DFT results

first saddle point along the reaction coordinate for Y–O cleavage by HF$_{2}$⁻ in water (Y$_{2}$O$_{3}$ modeled as an Y(OH)$_{2}$(H$_{2}$O)-OY(OH)$_{2}$(H$_{2}$O) cluster), 3 further explicit waters, etchant at 1 mol/L, a path on which the metal first binds the new group; at this point: Y-F forms by B3LYP-D4/C-PCM -> Y-O distance (bond to the leaving group) 2.224 Å, magnitude of the imaginary frequency 89 cm-1, Y-F distance (forming bond) 3.060 Å, angle between the forming bond and the bond to the leaving group 90 degrees
zinc blende aluminum phosphide [F-43m, cubic], H interstitial (H$_{i}$), 1E20 defects/cc, defect charge +1, free-carrier scattering off by r2SCAN + T-matrix and Boltzmann transport (remark: this method missed its lab check on dopants that give free carriers; the defect's scattering is probably a little low; rough, as an atom is too loosely held to be harmonic) -> lattice thermal conductivity at 200 K 49.7 W/(m K), lattice thermal conductivity at 400 K 32.5 W/(m K), lattice thermal conductivity at 600 K 23.8 W/(m K)
rock salt magnesium oxide, Mg-site vanadium by HSE (remark: this method missed its lab check on levels) -> zero phonon line (hole capture at charge 0) 3.69 eV, relaxation energy (hole capture at charge 0) 1.24 eV, mean phonon energy (hole capture at charge 0) 77 meV, lower bound on the Huang Rhys factor (hole capture at charge 0) 16.1, classical barrier to nonradiative capture (hole capture at charge 0) 1.20 eV, emission peak if radiative (hole capture at charge 0) 2.45 eV
SiMe3Cl adsorbed on α-cristobalite SiO2(101) with 4.9 single silanols per nm², molecular adsorbate, areal density 0.61 nm⁻² by RPA+rSE@PBEsol//r2SCAN+rVV10 (remark: not checked against measurements) -> adsorption energy (negative if bound) -0.51 eV
silicon-I, Ge-Cr pair (Ge$_{Si}$–Cr$_{i}$), charge +1, spin 5/2, about C2v symmetry, nucleus: Cr with 9 Si at 2.47 to 2.76 Å and 1 Ge at 2.78 Å, part of the defect and with the most spin by DD-PBE0 on HSE06 geometries -> net spin on the atom (in its Voronoi cell) 3.706 electrons
the product complex of the gas-phase reaction Hf(CH3)2Cp2 + HOSiH2OSiH2OH → Hf(OSiH2OSiH2OH)(CH3)2Cp + CpH, singlet; second reactant: a molecular model of a pair of neighbouring silanols; surface modeled: silica by ωB97X-D3(BJ) -> H-C distance (bond that the reaction forms) 1.10 Å, H-C Mayer bond order (bond that the reaction forms) 0.90
C interstitial at the asymmetric Σ23 (5 -14 3)/(-5 -13 6) grain boundary in bcc Mo (40.5° misorientation), rank 25 among 82 sites, lowest MLIP energy first, solute density 0.66 nm⁻² by r²SCAN -> shortest C-Mo distance 2.00 Å, Bader charge of the C solute -1.55 e, Voronoi volume of the C solute 9.9 Å³
2×1-reconstructed clean Ge(001), reaction Si2H6(g) → Si2H5* + H* (dissociative adsorption) at the two atoms of one dimer (bare Ge and bare Ge), in-plane supercell area 2.56 nm² by r2SCAN+rVV10 (remark: not checked against measurements) -> adsorption energy before reaction (negative if bound) -0.54 eV, reaction energy (from the separated reactants to the product) -1.79 eV